{"formula": "tetragonal CsMnP", "sg": "No. 129", "xc": "DFT-HSE06", "calculated least direct gap [eV]": 1.55}